Computed values

formula, space group, system, theory, remark, substitutional energy [eV]
Pt2Al, Pnma, "tin substitutional on aluminum, site fraction 1/8", r2SCAN+rVV10, doubtful: it includes the strain energy of another functional's geometry, 1.7
theta-TaN, -, "cadmium substitutional on tantalum, site fraction 1/18", SevenNet-l3i5 (machine-learned potential), -, 3.8